First-principles data

Within RPBE//r2SCAN+rVV10, the reaction BH* → B* + H* (decomposition of an adsorbed fragment; the group's H moves to a surface Si atom that is two bonds from its site) bridging the two atoms of one dimer (Si and Si) on otherwise uncovered silicon (001) surface with 2×1 periodicity (lateral cell area of 2.36 nm²) (remark: r2SCAN+rVV10 missed its lab check on barriers) is found to have an activation barrier of 1.68 eV and a reverse barrier of 0.98 eV. The reaction Ru(dmpd)* + H2 → RuH(dmpd)* + H* (with that H on an atom that held the fragment) on amorphous SiO2 with 4.1 OH per nm², carrying the product of O-H* + Ru(dmpd)2 → O-Ru(dmpd)* + Hdmpd (slab cell with a surface area of 1.45 nm²) was studied in r2SCAN+rVV10 (remark: not checked against measurements; one patch of a glass that a learned potential made; the precursor's own reaction is doubtful; the slab has a lower form), where its activation barrier (from the adsorbed state) equals 0.74 eV, its transition-state energy (relative to the separated reactants) equals 0.13 eV and its reaction energy (from the separated reactants to the adsorbed products) equals -0.13 eV. The etch step *NH + HBr(g) → Br (on 1 Si) + *NH-H (HBr splitting its H-Br bond; once the site has reacted with 1 HBr) on uncovered (0001) surface of beta-phase Si<sub>3</sub>N<sub>4</sub> (1.50 nm² slab model) was studied in r2SCAN+rVV10 (remark: not checked against measurements; the surface is metastable, as it has a lower form), where its activation barrier (from the adsorbed state) equals 0.08 eV, its transition-state energy (relative to the separated reactants) equals -0.79 eV and its reverse barrier equals 1.21 eV. The reaction Ge-H* + Ge2H6 → Ge-GeH2(GeH3)* + H2 on H-terminated Si<sub>0.5</sub>Ge<sub>0.5</sub>(100)-(2×1) (one H per dimer atom) (slab cell with a surface area of 1.22 nm²) was studied in optB88-vdW//r2SCAN+rVV10 (remark: r2SCAN+rVV10 missed its lab check on barriers; a lower path may exist; one random arrangement of the alloy), where its activation barrier (from the adsorbed state) equals 1.76 eV and its transition-state energy (relative to the separated reactants) equals 1.30 eV.